AM05 predicts that PbPd in No. 63 has a density of states within about 0.2 eV of the Fermi energy of 0.512 states/eV per atom, a mean magnitude of the group velocity on the Fermi surface of 8.268 10⁵ m/s, an arithmetic mean of the Voigt and Reuss shear moduli of 22.81 GPa, a VRH Young's modulus of 63.18 GPa, a single-crystal elastic constant C11 of 105.6 GPa and a single-crystal elastic constant C12 of 85.34 GPa.

BLYP gives PdNiSn4 in P4/mmm a density of states within about 0.2 eV of the Fermi energy of 0.499 states/eV per atom.

r2SCAN+rVV10 predicts that ReSe4V in No. 8 (at p = 2 GPa) has a density of states within about 0.2 eV of the Fermi energy of 0.314 states/eV per atom.

LAK gives Hf3Si4Ta3 in No. 38 (fixed Ti3Ta3Si4 cell) a density of states within about 0.2 eV of the Fermi energy of 0.244 states/eV per atom.

GGA-PBEsol predicts that CrRaS2 in No. 129 (biaxial ε∥ = +1.5%, (001) plane) has a density of states within about 0.2 eV of the Fermi energy of 0.163 states/eV per atom, an electron spin polarization in an energy window around EF of 78.63 %, a maximum atom-resolved spin moment of 3.429 Bohr magnetons, a magnetocrystalline anisotropy energy (positive for an easy axis) of 0.097 meV/atom, a magnetocrystalline anisotropy energy density (positive for an easy axis) of 0.631 MJ/m³ and an orbital magnetic moment μL of the most magnetic species of -0.023 Bohr magnetons.

SOGGA predicts that TaRuCoNi in Pmmm has a density of states within about 0.2 eV of the Fermi energy of 0.886 states/eV per atom, a mean magnitude of the group velocity on the Fermi surface of 2.954 10⁵ m/s, an electron spin polarization in an energy window around EF of -0.55 % and a maximum atom-resolved spin moment of 0.648 Bohr magnetons.

OFR2 gives Ca2MgO6Rh in No. 148 (biaxial ε∥ = -3.6%, (0001) plane) (remark: not the ground state) a density of states within about 0.2 eV of the Fermi energy of 0.699 states/eV per atom and a maximum atom-resolved spin moment of 0.000 Bohr magnetons.

MGGAC gives Cu3Nb in No. 221 a density of states within about 0.2 eV of the Fermi energy of 1.593 states/eV per atom and a mean magnitude of the group velocity on the Fermi surface of 2.015 10⁵ m/s.

GGA-PBEsol predicts that C2SeSnZr4 in No. 187 (biaxial ε∥ = -0.75%, (0001) plane) has a density of states within about 0.2 eV of the Fermi energy of 0.334 states/eV per atom, a strain energy of 1.533 meV/atom and an average of the two in-plane principal stresses (tension taken as positive) of -2.030 GPa.

r²SCAN gives MgPbBi2 in P4/mmm a density of states within about 0.2 eV of the Fermi energy of 0.444 states/eV per atom and a mean magnitude of the group velocity on the Fermi surface of 8.988 10⁵ m/s.

GGA-PBEsol predicts that L21 AlCo2Mn (+1.6% (110) biaxial strain, out-of-plane dimension fixed) has a density of states within about 0.2 eV of the Fermi energy of 0.563 states/eV per atom, a mean magnitude of the group velocity on the Fermi surface of 1.518 10⁵ m/s, a maximum atom-resolved spin moment of 2.656 Bohr magnetons, a strain energy of 8.722 meV/atom and an average of the two in-plane principal stresses (tension taken as positive) of 7.566 GPa.

HSE06 gives N2Y in No. 225 a density of states within about 0.2 eV of the Fermi energy of 0.813 states/eV per atom and a mean magnitude of the group velocity on the Fermi surface of 5.226 10⁵ m/s.

PBEsol+D3(BJ) gives B2N4PSb3 in No. 119 a density of states within about 0.2 eV of the Fermi energy of 0.244 states/eV per atom.

TM gives AuBiSr in No. 160 a density of states within about 0.2 eV of the Fermi energy of 0.195 states/eV per atom.

r²SCAN predicts that Al4CoCu3 in No. 123 has a density of states within about 0.2 eV of the Fermi energy of 0.199 states/eV per atom, an electron spin polarization in an energy window around EF of 14.83 % and a maximum atom-resolved spin moment of 0.830 Bohr magnetons.

r²SCAN predicts that MgScGa6 in P4/mmm has a density of states within about 0.2 eV of the Fermi energy of 0.442 states/eV per atom.

GGA-PBEsol predicts that Pt4SnSr in No. 216 (fixed SrAu4Sn cell) has a density of states within about 0.2 eV of the Fermi energy of 0.609 states/eV per atom.

GGA-PBEsol predicts that Pt2Si3 in P63/mmc (+1% uniaxial strain along [11-20], other dimensions held) has a density of states within about 0.2 eV of the Fermi energy of 0.294 states/eV per atom, a strain energy of 1.127 meV/atom and a stress along the uniaxial loading direction (positive for tension) of 2.282 GPa.

r²SCAN gives Ba2IrO6 in No. 225 (biaxial ε∥ = +1.5%, (110) plane) a density of states within about 0.2 eV of the Fermi energy of 0.654 states/eV per atom, a strain energy of 2.100 meV/atom and an average of the two in-plane principal stresses (tension taken as positive) of 1.454 GPa.

GGA-PBEsol gives NiPdPt2Zr4 in No. 6 (biaxial ε∥ = +0.8%, (001) plane) a density of states within about 0.2 eV of the Fermi energy of 0.784 states/eV per atom, a strain energy of 1.113 meV/atom and an average of the two in-plane principal stresses (tension taken as positive) of 1.242 GPa.

GGA-PBEsol gives CInW2 in No. 194 a density of states within about 0.2 eV of the Fermi energy of 0.630 states/eV per atom.

r²SCAN predicts that EuO6SrTi2 in No. 121 (at p = 4 GPa) has a density of states within about 0.2 eV of the Fermi energy of 0.691 states/eV per atom, an electron spin polarization in an energy window around EF of 83.59 % and a maximum atom-resolved spin moment of 6.380 Bohr magnetons.

r2SCAN+rVV10 gives Sb2Te3Y2 in No. 166 a density of states within about 0.2 eV of the Fermi energy of 0.955 states/eV per atom, a single-crystal elastic constant C11 of 34.65 GPa, a single-crystal elastic constant C12 of 32.34 GPa, a single-crystal elastic constant C13 of 1.46 GPa, a single-crystal elastic constant C33 of 26.14 GPa and a single-crystal elastic constant C44 of 4.46 GPa.

N12 predicts that YAgAl in C2/m has a density of states within about 0.2 eV of the Fermi energy of 0.612 states/eV per atom and an energy per atom referenced to the Imm2 structure of 20.26 meV/atom.

TASK predicts that rocksalt zinc telluride in No. 225 has a density of states within about 0.2 eV of the Fermi energy of 0.367 states/eV per atom and a mean magnitude of the group velocity on the Fermi surface of 6.063 10⁵ m/s.

GGA-PBEsol gives Bi4CoFe4 in No. 87 a density of states within about 0.2 eV of the Fermi energy of 0.912 states/eV per atom, an electron spin polarization in an energy window around EF of -44.10 % and a maximum atom-resolved spin moment of 2.379 Bohr magnetons.

HSE06 predicts that Al4CuNi2 in No. 166 has a density of states within about 0.2 eV of the Fermi energy of 0.370 states/eV per atom.

optB88-vdW gives Ge2Ni3Si2Zr in No. 6 (shear strain of +3.6% between the [010] and [100] directions) a density of states within about 0.2 eV of the Fermi energy of 0.391 states/eV per atom.

vdW-DF2 gives CoHfSi2Zr in No. 12 a density of states within about 0.2 eV of the Fermi energy of 0.691 states/eV per atom.

PBEsol+SOC predicts that CoSi2V2 in No. 127 has a density of states within about 0.2 eV of the Fermi energy of 0.857 states/eV per atom, a maximum atom-resolved spin moment of 0.497 Bohr magnetons and a maximum on-site orbital magnetic moment (absolute value) of 0.004 Bohr magnetons.

BLYP gives SrPd2GaAl in I-4m2 a density of states within about 0.2 eV of the Fermi energy of 0.502 states/eV per atom.

r²SCAN gives Pt3Ru in No. 221 a density of states within about 0.2 eV of the Fermi energy of 1.460 states/eV per atom, a mean magnitude of the group velocity on the Fermi surface of 3.451 10⁵ m/s, an arithmetic mean of the Voigt and Reuss shear moduli of 111.4 GPa, a VRH Young's modulus of 296.1 GPa, a single-crystal elastic constant C11 of 396.2 GPa and a single-crystal elastic constant C12 of 234.6 GPa.